DFT results

a monoclinic ZrSnS₄(100) slab in P2₁ (slab thickness = 12.5 Å) was studied in r²SCAN+D3(BJ)-ATM, where its electron affinity equals 5.9 eV. The (311) surface of PtIn2 in Fm-3m (5.8 Å film) was studied in PET-OMat-S (machine-learned potential), where its surface energy equals 0.9 J/m2. Within mTASK, trigonal TaNb₂SiC₄ in P3m1 is found to have a density of states within about 0.4 eV of the Fermi level of 0.364 states/eV per atom. Within r2SCAN, the (111) surface plane of cubic cadmium monoxide (CdO) in Pm3̄n (slab thickness = 3.6 Å) is found to have an electron affinity of 4.2 eV. Zr4Pd2Bi3Sb3 in Fmm2 was studied in PET-OMat-S (machine-learned potential), where its formation energy equals -0.4 eV/atom. Within SevenNet-l3i5 (machine-learned potential), a Rb substitutional on Cs (site 2 of 3) in tetragonal ordered Cs₁.₅K₀.₅S in P4̄m2 (1 in every 12 substituted) is found to have a substitution energy of 0.0 eV. Mg substituting for Zn in Sr3ZnN in R-3m (1 in 7) was studied in r2SCAN, where its density of states within about 0.4 eV of the Fermi level equals 0.711 states/eV per atom. A Ga substitutional on Zn in monoclinic La₃Pd₄Zn₄ in C2/m (1 in every 12 substituted) was studied in HSE06, where its density of states within about 0.4 eV of the Fermi level equals 0.455 states/eV per atom. orthorhombic ZrIBr₂ in Cmcm was studied in r²SCAN+D3(BJ), where its lattice constant a equals 11.81 Å, its lattice constant b equals 7.247 Å, its lattice constant c equals 6.310 Å, its density equals 4.649 g/cm³, its mean distance to the nearest neighbour equals 2.750 Å and its mean distance from I to its 2 nearest neighbours equals 2.903 Å. Within HSEsol, a trigonal K₂CuIrH₆(112̄0) slab in P3̄m1 (slab thickness = 11.3 Å) is found to have a theoretical smallest direct gap of 2.789 eV. a trigonal Sr₂Ni₄GeSi(101̄0) slab in P3̄m1 (slab thickness = 10.5 Å) was studied in PBEsol, where its surface energy equals 1.6 J/m2. Nb2TeSeS2 in Pm was studied in HSE06+D3(BJ), where its theoretical band gap equals 0.0 eV. Within r²SCAN+D3(BJ)+SOC, an orthorhombic Y₆Ru₅Ag(001) slab in Immm (slab thickness = 21.5 Å) is found to have a density of states within about 0.2 eV of the Fermi level of 0.630 states/eV per atom. Within HSE06, a neutral Si-on-Ga antisite in trigonal Y₃NiGa₃Si₂ in P31m (27-atom cell, μ_i = μ_i(pure element)) (remark: doubtful: it includes the strain energy of another functional's geometry) is found to have a formation energy of 0.4 eV. Within r2SCAN, an alpha-elemental chromium(311) slab (slab thickness = 6.4 Å) is found to have a surface energy of 4.0 J/m2. As measured, Cr (bcc, Im-3m) has a mean surface energy of 2.32 J/m² (value for 0 K). Within RS-DDH, a Mo substitutional on Al in rhombohedral perovskite lanthanum aluminum oxide (1 in every 8 substituted) is found to have a theoretical gap between filled and empty levels of 3.631 eV, a net spin moment of the cell of 3 μB and a largest spin moment on one atom of 1.775 μB. Within r2SCAN, a rhombohedral Ga₃Al₂P₂Sb₃(112̄0) slab in R3m (slab thickness = 4.1 Å) is found to have a theoretical smallest direct gap of 1.978 eV. Within optPBE-vdW, the (100) surface of Hf2IrSi2 in P4/mbm (6.2 Å film) is found to have a density of states within about 0.2 eV of the Fermi level of 0.644 states/eV per atom. monoclinic Rb₃LaCl₆ in C2/m was studied in PET-OMAD-S (machine-learned potential), where its shear modulus (Hill average) equals 6.73 GPa, its Young's modulus (Hill average) equals 17.64 GPa, its Poisson's ratio (Hill average) equals 0.310, its longitudinal speed of sound in a polycrystal equals 2.958 km/s, its transverse speed of sound in a polycrystal equals 1.553 km/s and its elastic Debye temperature equals 156.4 K. Within HSE06, a neutral native As interstitial in rhombohedral Pb₂AsI in R3m (28-atom cell, μ_i = μ_i(pure element)) (remark: doubtful: it includes the strain energy of another functional's geometry) is found to have a formation energy of 1.4 eV. Within PBEsol, a neutral Ge vacancy (4-fold site) in monoclinic Ge₂TeS₂ in Cc (supercell size: 30 atoms) is found to have a theoretical widest gap near the Fermi level of 0.951 eV and a theoretical gap between filled and empty levels of 0.951 eV. monoclinic Au₂HgSiSTe₃ in Cm was studied in r2SCAN, where its volume equals 29 Å³/atom. An Au substitutional on Pt in L12-ordered CoPt₃ (1 in every 24 substituted) was studied in r²SCAN+rVV10, where its density of states within about 0.4 eV of the Fermi level equals 0.772 states/eV per atom, its spin polarisation near the Fermi level equals -18.27 % and its largest spin moment on one atom equals 2.280 μB. Within PBEsol, a neutral Al vacancy in rhombohedral AlBN₂ in R3m (64-atom cell, μ_i = μ_i(pure element)) (remark: doubtful) is found to have a formation energy of 7.8 eV.